Calculated properties

aqueous [WO3Cl2]³⁻, trigonal bipyramidal, doublet by B3LYP-D4/C-PCM with no outer waters => highest harmonic vibrational frequency 829 cm⁻¹